Computed values

Formula & Case & Functional & Remark & Result \\
\hline
vacancy-compensated Y-doped HfO$_{2}$ (monoclinic, P21/c) with 6.25% Y on cation sites and 1.56% vacancies on O sites & polar-phase (001) in-plane lattice, ε$_{∥}$ = -3%, this phase in its lowest-energy epitaxial orientation, single quasirandom Hf$_{30}$Y$_{2}$O$_{63}$ supercell & HSE06 on r²SCAN+rVV10 geometries & not checked against measurements & film energy relative to the polar orthorhombic phase (Pca2_1) film -42.6 meV per formula unit \\
a free-standing (111) film of 5 cation layers cut from cubic (fluorite, Fm-3m) CeO2 & at +2% biaxial strain, bare & r²SCAN+rVV10 & the same calculation in HSE06 missed its lab check; the k-mesh can miss a band edge & ionisation potential from the bulk valence band maximum averaged over the two faces 6.51 eV \\
ZrO$_{2}$ + 6.25 at.% Lu (cation basis), orthorhombic Pbca, antipolar, with 1.56% of O sites empty to balance the dopant charge & polar-phase (001) in-plane lattice, ε$_{∥}$ = +2%, this phase in its lowest-energy epitaxial orientation, single quasirandom Zr$_{30}$Lu$_{2}$O$_{63}$ supercell & r²SCAN+rVV10 & - & Bader charge of Lu (average) 2.21 e; Bader charge of Zr (average) 2.69 e; Bader charge of O (average) -1.35 e \\
2H-stacked WSe$_{2}$ (P63/mmc) in which titanium substitutes for 4.17% of the tungsten atoms (impurity density 6.7×10²⁰ cm⁻³) & layered bulk crystal, periodically repeated neutral dopants, lattice parameters fixed at the undoped r2SCAN+rVV10 values & r²SCAN+rVV10 & not checked against measurements; rough, as the carriers share unlike valleys & mean linear strain ε$_{lin}$ if the fixed-cell constraint were released 0.002 %; fractional change in the c lattice constant if the supercell were relaxed -0.724 %; fractional change in lattice spacing normal to c if the supercell were relaxed 0.365 %; relative change in lattice parameter per unit dopant concentration 0.03 Å3; theoretical change in E$_{g}$ due only to the lattice strain from the dopants -0.038 eV \\
a free-standing (0001) film of 6 cation layers cut from wurtzite (P63mc) GaN & 2×2 cell, with 1 × (Cl⁻ added on the positive face and H⁺ added on the negative face) per 35 Å² cell & PBEsol on r²SCAN+rVV10 geometries & not checked against measurements; unsure, as the film's gap is nearly or fully closed in r2SCAN+rVV10; without spin, though a triplet is lower in r2SCAN+rVV10; it may have no barrier to the lower form; sensitive to the arrangement of H; only metastable & vacuum level on the side the polarization points toward minus that on the opposite side -0.73 eV \\
single indium adatom on the (111) surface of TiN with a full monolayer of fluorine where the next nitrogen layer would be & - & RPBE & the same calculation in r2SCAN+rVV10 missed its lab check on barriers; an idealized termination & surface migration energy by the hopping mechanism, easiest direction 0.052 eV \\
V_O carrying 2 extra H atoms near the HfSiO$_{4}$/Si(001) heterointerface & d = 0.4 Å from interface 1 (upper Si(001)/a-HfSiO$_{4}$ interface) into amorphous HfSiO$_{4}$ & HISS & one site in one model; shallow levels aren't counted; the passivant doesn't stay bonded at the defect; its depth differs with its charge & stable charge state at the Si VBM 2 e; thermodynamically stable charge state for E$_{F}$ at the Si CBM 0.00 e \\
the reaction Al(N(CH3)2)Br2* → AlBr2* + N(CH3)2* on Al-terminated D023-ZrAl3(110) & - & r²SCAN+rVV10//rev-vdW-DF2 & this method puts whole depositions too far uphill & ΔE$_{rxn}$ (species adsorbed separately) 0.03 eV \\
bare a-InGaZnO$_{4}$ & C atom (bonded to 3 H and C; one of 2 alike) of intact adsorbed iPrOH, areal coverage of 0.86 per square nanometer & r²SCAN ΔSCF on r²SCAN+rVV10 geometries & not checked against measurements; one small patch, and a learned potential made the glass & C 1s CLS referenced to C bonded to 3 H and C in the free iPrOH molecule, mean of 2 such atoms -0.01 eV; initial-state part of the C 1s shift (relative to C bonded to 3 H and C in gaseous iPrOH, a mean over 2 such atoms) 1.12 eV; final-state (screening) part of the C 1s shift (relative to C bonded to 3 H and C in gaseous iPrOH, a mean over 2 such atoms) -1.13 eV \\
amorphous form of In$_{2}$O$_{3}$ & O atom (of a hydroxyl; neighbours In at 2.17 Å (which has 5 O), In at 2.33 Å (6 O), In at 2.43 Å (5 O); H at 0.995 Å; 1.0 Å from the defect) at interstitial H (charge -1; as a hydroxyl; nearest metals In at 2.5 Å, In at 2.6 Å, In at 2.8 Å, In at 2.8 Å and In at 3.0 Å) & r2SCAN & such values missed their lab check; a learned potential made the glass; it may ionize in a larger cell; metals trap two of the electrons, and in HSE06 such forms are almost never as stable as charge +1; includes a lasting rearrangement of the glass & ¹⁷O NMR quadrupolar coupling parameter C_Q -3.76 MHz; asymmetry parameter η of the electric field gradient tensor 0.72 \\
rearranged form of bare C54-TiSi$_{2}$(001), after adsorbing 7.7 Br per nm² & removal of one surface atom as SiBr4(g), 1.57 nm² supercell & rev-vdW-DF2//r²SCAN+rVV10 & not checked against measurements; a rebuilt layer, which a real surface needn't reach; an upper bound; r2SCAN+rVV10's magnetism here may be an artefact & removal energy of the most easily removed site found, with surface species providing any ligands 2.43 eV \\
O vacancy with added H near the interface of Al$_{2}$O$_{3}$ on In$_{0.5}$Ga$_{0.5}$As(001) terminated by As & in amorphous Al$_{2}$O$_{3}$, 1.0 Å from interface 1, where the upper (001) face of In$_{0.5}$Ga$_{0.5}$As, terminated by As, meets Al$_{2}$O$_{3}$ & HISS & one site in one model; includes a wider rearrangement of the stack; not checked against measurements & final-minus-initial energy of the passivation reaction, exchanging atoms with molecular H$_{2}$, at E$_{F}$ = E$_{v}$ + E$_{g}$/2 of In$_{0.5}$Ga$_{0.5}$As 0.90 eV \\